First-principles data

Crystal & System & Functional & Remark & Thermochemical threshold energy at 0 K [eV] \\
\hline
gas-phase dissociative ionization e⁻ + GaCpMe → GaMe + Cp⁺ + 2 e⁻ & - & PBE0-D3(BJ)//ωB97X-D3(BJ) & not checked against measurements & 9.55 \\
gas-phase dissociative electron attachment e⁻ + LaCl2(NHMe) → LaCl(NHMe) + Cl⁻ & - & B2GP-PLYP-D3(BJ)//ωB97X-D3(BJ) & not checked against measurements & 1.85 \\
gas-phase dissociative electron attachment e⁻ + InH3(OMe2) → InH2(OMe2) + H⁻ & - & CCSD(T)//ωB97X-D3(BJ) & not checked against measurements & 2.43 \\
gas-phase dissociative electron attachment e⁻ + ClO3F → ClO2F⁻ (much stretched) + O & - & CCSD(T)//ωB97X-D3(BJ) & not checked against measurements & -0.15 \\
the gas-phase ion-pair formation e⁻ + Ru(C4H6)(CO)2 → Ru(C4H6)(CO)⁻ + CO⁺ + e⁻ & ligand: butadiene & B2GP-PLYP-D3(BJ)//ωB97X-D3(BJ) & not checked against measurements & 15.11 \\
gas-phase ion-pair formation e⁻ + SnMeF3 → SnMeF2⁺ + F⁻ + e⁻ & - & ωB97M-V//ωB97X-D3(BJ) & not checked against measurements & 9.87 \\
dissociative electron attachment to gas-phase FeI2(CO)4 producing FeI2(CO)3⁻ and CO & - & PBE0-D3(BJ)//ωB97X-D3(BJ) & not checked against measurements & -2.18 \\
gas-phase dissociative ionization e⁻ + YCl3(NHMe2) → YCl2(NHMe2)⁺ + Cl + 2 e⁻ & - & r2SCAN-D4//ωB97X-D3(BJ) & not checked against measurements & 11.10 \\
the gas-phase ion-pair formation e⁻ + Ir(Me-amd)(cod) → Ir(cod)⁺ + Me-amd⁻ + e⁻ & Me-amd: N,N'-dimethylacetamidinato, cod: 1,5-cyclooctadiene & PBE0-D3(BJ)//ωB97X-D3(BJ) & not checked against measurements & 8.95 \\
the gas-phase dissociative ionization e⁻ + GePhCl3 → GePhCl2⁺ + Cl + 2 e⁻ & - & PBE0-D3(BJ)//ωB97X-D3(BJ) & not checked against measurements & 11.12 \\
the gas-phase dissociative electron attachment e⁻ + PbOF → PbO⁻ + F & - & r2SCAN-D4//ωB97X-D3(BJ) & not checked against measurements & 2.08 \\
the gas-phase dissociative electron attachment e⁻ + CF3OCHF2 → CF3OCF2 + H⁻ & parent molecule: difluoromethyl trifluoromethyl ether & B2GP-PLYP-D3(BJ)//ωB97X-D3(BJ) & not checked against measurements & 3.84 \\